Computed values

Formula  Space group  System  Theory  Remark  Result
As1 In1  -  zinc substitutional on indium, defects of charge -1 at 1 × 10²⁰ cm⁻³, no scattering by free electrons or holes  r2SCAN + T-matrix and Boltzmann transport  this method missed its lab check on dopants that give free carriers; the defect's scattering is probably a little low; the change in the bonds probably reaches beyond the atoms calculated; the host's gap nearly or wholly closes in this functional  κ_lat at 300 K with boundary scattering (L = 20 nm) 3.11 W m⁻¹ K⁻¹; κ_lat at 300 K with boundary scattering (L = 100 nm) 6.74 W m⁻¹ K⁻¹; κ_lat at 300 K with boundary scattering (L = 1000 nm) 13.7 W m⁻¹ K⁻¹
lanthanum-doped wurtzite AlN (16.7% of cation sites)  -  (0001) film, equibiaxial strain -2%, one SQS realization (Al₄₀La₈N₄₈), single polarization domain  r²SCAN  the same calculation in r2SCAN+rVV10 missed its lab check  out-of-plane d33,f of a substrate-clamped film 2.45 pm/V
single Cu adatom on a 3% biaxially compressed Cu(110) surface  -  -  transition-state theory on RPBE with r2SCAN+rVV10's prefactor  not checked against measurements  hopping rate per path in the second easiest direction at 25 °C 0.00073 s⁻¹; hopping rate per path in the second easiest direction at 100 °C 1.1 s⁻¹; hopping rate per path in the second easiest direction at 250 °C 4400 s⁻¹; hopping rate per path in the second easiest direction at 400 °C 440000 s⁻¹
Al1 Ru1  Pm3̄m, no. 221  vacancy-assisted tantalum migration, replacing aluminum, with an aluminum-site vacancy as its partner  r²SCAN  not checked against measurements; the vacancy wasn't relaxed in its final electronic state  binding energy of the solute–vacancy pair (positive values mean binding) 0.01 eV
BSG oxide with a 4:15 B-to-Si atomic ratio (simulation cell Si₃₀B₈O₇₂)  -  reaction B-O + H2O → B-OH + H-O of one molecule with one B-O bond, single site chosen for a low-energy product: bond length 1.37 Å, B under attack with 3 O neighbors, departing O with 2 B neighbors and a bond angle of 130°  PBE0-D3(BJ) on r2SCAN+rVV10 geometries  barely checked against measurements; the glass is a bond-switching model; probably about 0.2 eV too low, to judge by coupled cluster on molecules  TS energy (relative to the isolated molecule and bare glass) 0.51 eV; barrier to reaction from the molecule's energetically most favourable state beside the bond 0.93 eV
alpha-Si₃N₄  -  interstitial palladium atom  r2SCAN with HSE06 band edges  a lower state may be missing; a charge may not be stable; a further charge may be stable; the carriers may be the host's own  q_min (lowest stable charge state) -4 e
elementary step HCOOH* + * → HCOO* + H* on Mo(111)  -  -  RPBE//rev-vdW-DF2  -  reaction barrier measured from the adsorbed reactant 0.61 eV; transition-state energy relative to the gas-phase reactant -0.29 eV
Ni1 Si1  Pnma, no. 62  MnP structure with b < a < c, under uniaxial tensile stress in the [101] direction  r²SCAN  this method missed its lab check; not well converged with the k-mesh, so an early peak may not be real; the crystal gives way abruptly  ideal tensile strength (ITS, first local maximum in true stress) 6.16 GPa
bimolecular oxidative-addition reaction between Ir(CH₂CHCH₂)(CO)₃(g) and H₂O(g) producing IrH(CH₂CHCH₂)(OH)(CO)₃(g)  -  -  PBE0-D3(BJ)//ωB97X-D3(BJ)  the same calculation in ωB97M-V missed its lab check on activation energies  enthalpy of the singlet transition state relative to the separated reactants at 298 K 188.7 kJ mol⁻¹
aqueous cleavage of the Si-O bond of Si-OH at a corner of the cube Si8O12, whose other corners bear H (a cluster model of SiO2) by HF with H3O⁺  -  microsolvated by 3 additional H2O, c(preassociated etchant) = 1 mol/L, associative path  LC-ωPBE-D3(BJ)/SMD//B3LYP-D4  this method missed its lab check  Gibbs energy change ΔG for forming the prereaction complex from the separated reactants at 25 °C 23.4 kJ mol⁻¹; G(TS1) − ΣG(isolated reactants) at 25 °C (Si–F bond formation and 2 H transfers) 71.5 kJ mol⁻¹; free energy of intermediate 1 (adduct) at 25 °C with respect to the separated reactants 46.5 kJ mol⁻¹; Gibbs free energy change from the separated reactants to the second intermediate, an adduct, at 25 °C 29.8 kJ mol⁻¹; ΔG(TS3, Si–O cleavage) vs. separated reactants at 25 °C 61.5 kJ mol⁻¹; ΔG of the product complex vs. separated reactants (25 °C) 13.6 kJ mol⁻¹
amorphous indium gallium zinc oxide with an atomic ratio of In:Ga:Zn = 1:2:1  -  In atom (bonded to 6 O at 2.08 to 2.44 Å), non-defective cell, melt-quench realization 2  LAK on r2SCAN geometries  such values missed their lab check, which had only other elements; a learned potential made the glass  ¹¹⁵In quadrupolar coupling constant C_Q 173 MHz
the gas-phase reaction (CH3)3CNH2 → CH3C(CH3)NH2 + CH3  -  -  ωB97M(2)//PBE0-D3(BJ)  -  enthalpy of reaction at 298 K 349.3 kJ mol⁻¹
amorphous indium gallium zinc oxide with an atomic ratio of In:Ga:Zn = 1:3:6  -  O atom (bonded to 1 Ga and 2 Zn; 3.20 Å from the defect) at interstitial H (charge -1; as H on metal; nearest metals Ga at 1.6 Å, Zn at 2.1 Å, In at 2.7 Å, Zn at 3.2 Å and Ga at 3.3 Å)  r²SCAN  such values missed their lab check; a learned potential made the glass; usually not the lowest form at this charge; includes a lasting rearrangement of the glass  ¹⁷O quadrupole coupling constant (C_Q) 4.69 MHz; η_Q 0.31
neutral Na atom interacting with a neutral Fe atom in vacuum  -  pair energy minus the sum of the isolated-atom energies, lowest state found  scalar-relativistic CCSD(T)  not checked against measurements  interaction energy at a separation of 0.15 Å 9828.0 eV; interaction energy at a separation of 0.2 Å 5587.9 eV; interaction energy at a separation of 0.25 Å 3511.1 eV; interaction energy at a separation of 0.3 Å 2379.4 eV; interaction energy at a separation of 0.35 Å 1621.9 eV; interaction energy at a separation of 0.4 Å 1114.9 eV
Si(110) surface with each topmost Si atom bonded to one H atom  -  etch step (*Si)(*SiH)2SiH + NH3(g) → (*SiH)2SiH(NH2) + *SiH (NH3 breaking the Si-Si back bond), 1.25 nm² supercell  r2SCAN+rVV10  this method missed its lab check on barriers  activation energy from the adsorbed state 1.11 eV; transition state energy E_TS referenced to the free reactants 0.97 eV; E_a,rev 0.76 eV; overall activation barrier ΔE‡ (largest uphill difference between any state and a subsequent one) 1.11 eV
Al₂O₃(0001) (α phase, clean surface)  -  surface Al atom (bonded to 3 O, and to C of the adsorbate; 0.3 Å above the adsorbate-free surface's top heavy atom) beside reacted CF2 (split into CF (on Al and O) and F (on Al)), adsorbed at an areal density of 0.73/nm²  r2SCAN ΔSCF on r2SCAN+rVV10 geometries  its lab check passed, but had no case like this; its calibration, in a metal, may not carry over; other products may be lower  E_B(Al 2p3/2) (adsorbate-free surface E_vac = 0, calibrated to one experimental line) 78.93 eV
rutile TiO₂  -  (110) film at -3% biaxial strain, space group Imma, the ideal rutile cell's axes a ≤ b  r2SCAN+rVV10  not checked against measurements; functionals give different space groups  cell parameter a 4.567 Å; b lattice parameter 4.567 Å; c 2.862 Å; V/f.u. 29.80 Å^3; max(abs(α − 90°), abs(β − 90°), abs(γ − 90°)) 3.0 degrees
reaction of H₃PO₄ with Si(OSiH₃)₂Cl–OSiH₃ (model compound for SiO₂) that cleaves the Si–O linkage in aqueous solution  -  3 additional explicit water molecules, 1 M etchant, associative mechanism  PBE0-D3(BJ)/SMD//B3LYP-D4  this method missed its lab check; the change with temperature is unreliable  base-10 logarithm of the per-bond Eyring rate in s⁻¹ at 80 °C and an etchant concentration of 1 mol L⁻¹ 0.3; base-10 logarithm of the per-bond Eyring rate in s⁻¹ at 160 °C and an etchant concentration of 1 mol L⁻¹ 0.3
short-circuited Mo(110)/wurtzite Al₀.₆₇Sc₀.₃₃N(0001)/Mo(110) capacitor  -  film thickness: 6 cation planes, alloy order: zigzag minority-cation chains, electrodes: bcc Mo strained to the film, interfaces: abrupt, single domain  RPBE on r2SCAN+rVV10 geometries  the same calculation in HSE06 missed its lab check; the film is so thin that its interfaces distort its middle  electron SBH at the interface on the tail side of the polarization vector 0.78 eV; Φ_n (P pointing toward the interface) 1.26 eV; E_F − E_V at the interface that the polarisation points away from 2.15 eV; hole injection barrier at the electrode to which the polarization points 1.67 eV
amorphous HfO₂ with 6.7 OH/nm²  -  reaction [C6H5N]H* + HfCp2Me2 → [C6H5N]Hf(C5H5)2Me* + CH4 (HfCp2Me2 = bis(cyclopentadienyl)dimethylhafnium) at a full inhibitor layer of aniline (bound by aniline + OH* → C6H6N* + H2O; 4.2 per nm²), less one molecule per cell,, 1.19 nm² surface unit cell  r2SCAN+rVV10  not checked against measurements; one patch of a glass that a learned potential made  ΔE_TS (vs. separated reactants) 0.98 eV; activation barrier from the adsorbed state 1.77 eV; reaction energy to the adsorbed products, relative to the separated reactants 0.03 eV; ΔE_rxn (separated reactants → separated products) -0.71 eV
SiI₂CH₂CHCH₂/δ-Ni₂Si(100) (Ni-terminated, axes b < a < c)  -  -  r2SCAN+rVV10//rev-vdW-DF2  the same calculation in rev-vdW-DF2 missed its lab check  formation energy referenced to gas-phase CH₄, SiH₄, HI and H₂ -2.02 eV
atomic Br adsorbed on bare cubic TaN(100), distorted  -  coverage 0.65 per nm²  vdW-DF2  the same calculation in r2SCAN+rVV10 missed its lab check; the thin slab distorts; the surface is metastable, as it has a lower form  E_ads (negative for stable adsorption) -3.55 eV; E_ad referenced to 0.5 Br₂ -2.50 eV
gaseous Sb(CF3)2⁺  -  singlet, rearranged, cation of: bis(trifluoromethyl)antimony  ωB97X-D3(BJ)  -  Hirshfeld partial charge on antimony 0.74 e
one gold atom on an unsupported InSe monolayer with one selenium vacancy on the upper side  -  adatom arriving from the upper side, at its relaxed position, 63-atom periodic layer  r2SCAN+rVV10  -  highest occupied eigenvalue aligned to the electrostatic vacuum potential on the atom's side -4.73 eV; lowest unoccupied level relative to vacuum on the atom side -4.28 eV
reaction of H₂SO₄ with WO₂(OH)–OWO₂OH (model compound for WO₃) that cleaves the W–O linkage in aqueous solution  -  1 M pre-complexed etchant, +3 explicit H2O, new metal-ligand bond forms first  ωB97M-V/SMD//B3LYP-D4  this method missed its lab check; the change with temperature is unreliable; a lower path may exist; the metal has fewer neighbors than in many solids, so may react far more easily than its film; the metal may hold too few waters; ωB97M-V's barriers on metals are below measured ones; forms with a further bridge, which can be much lower, were left out  Gibbs free energy of activation ΔG‡ at 80 °C for the greatest climb from the reactants or any previously reached minimum 49.3 kJ mol⁻¹; base-10 logarithm of the per-bond Eyring rate in s⁻¹ at 80 °C and a pre-associated etchant concentration of 1 mol L⁻¹ 5.6; Gibbs free energy of activation ΔG‡ at 160 °C for the greatest climb from the reactants or any previously reached minimum 53.8 kJ mol⁻¹; base-10 logarithm of the per-bond Eyring rate in s⁻¹ at 160 °C and a pre-associated etchant concentration of 1 mol L⁻¹ 6.5
Sb substituting for Si at the coincidence interface of B20 CoSi(001) with Ta-terminated WC-type TaN(0001)  -  area per solute 1.54 nm², supercell with 8:21 surface cells, rotation angle 0°, in-plane strains in TaN of -0.5% and -1.5%  r²SCAN  not checked against measurements; an idealized interface, with no sites tried inside the TaN; the host has moments that may be an artifact; the interface was relaxed in a higher electronic state  E_seg at the most stable segregation site, relative to a substitutional site in bulk CoSi (negative if bound) -1.18 eV
wurtzite GaN  P63mc  Co on Ga's site, net spin 5 μB at charge +1 and 4 μB at charge 0  HISS + one-dimensional multiphonon theory with HSE06 coupling  such values missed their lab check badly, and real capture can be far faster  direct NMP hole capture cross section, 300 K, charge state 0 2.3e-18 cm²
NH3 adsorbed on N/Ti-terminated TiN(100)  -  -  RPBE//rev-vdW-DF2  the same calculation in rev-vdW-DF2 missed its lab check on binding energies  adsorption Gibbs free energy ΔG_ads(T, p) at T = 200 °C and p = 10 Pa, harmonic approximation 0.74 eV; adsorption Gibbs free energy ΔG_ads(T, p) at T = 300 °C and p = 10 Pa, harmonic approximation 0.96 eV; adsorption Gibbs free energy ΔG_ads(T, p) at T = 400 °C and p = 10 Pa, harmonic approximation 1.17 eV
methylated silica glass (SiCOH) with three Si atoms for every two methyl groups (simulation cell Si₂₇C₁₈O₄₅H₅₄)  -  one HCl molecule, solute at rest in its lowest-energy site in one amorphous cell, centred 2.93 Å from the nearest atom of the solute-free host, minimum solute–host separation r(H–O) = 1.85 Å  r2SCAN+rVV10  the glass is a bond-switching model  largest harmonic wavenumber of the guest species with the host immobilized 2600 1/cm; 2nd highest harmonic frequency of the guest (host atoms fixed) 540 1/cm; harmonic vibrational frequency of the guest's 3rd highest mode with the glass atoms frozen 430 1/cm; harmonic vibrational frequency of the guest's 4th highest mode with the glass atoms frozen 100 1/cm; harmonic vibrational frequency of the guest's 5th highest mode with the glass atoms frozen 50 1/cm; harmonic vibrational frequency of the guest's 6th highest mode with the glass atoms frozen 40 1/cm
the gas-phase ion-pair formation e⁻ + nacnac → CH3NCCHC(CH3)NCH3⁺ + CH3⁻ + e⁻  -  parent molecule: the neutral radical of the N,N'-dimethyl-2,4-pentanediiminato ligand  B2GP-PLYP-D3(BJ)//ωB97X-D3(BJ)  not checked against measurements; spin-contaminated  thermochemical threshold at 0 K 8.83 eV
Ta  Im3̄m, no. 229  randomly placed interstitial C atoms, c = 6.0/100 per lattice site  r2SCAN on PBEsol geometries  -  approx. Ta share of PDOS(E_F) 100 %; approx. C share of PDOS(E_F) 0.0 %
hydroxyl-covered (0001) face of hexagonal La₂O₃ with an areal density of 10.0 OH nm⁻²  -  reaction O-H* + O-HfCl3* → (O)2HfCl2* + HCl (later ligand exchange; following O-H* + HfCl4 → O-HfCl3* + HCl; the grafted Hf is bonded to one O and two OH of the surface), surface cell area 1.20 nm²  RPBE//r2SCAN+rVV10  r2SCAN+rVV10 missed its lab check on barriers; a lower path may exist; the saddle may be that of another motion  barrier height 1.40 eV; reverse reaction barrier relative to the adsorbed product state 0.16 eV; overall reaction barrier, maximum energy rise from any state to a subsequent state, including product desorption 1.40 eV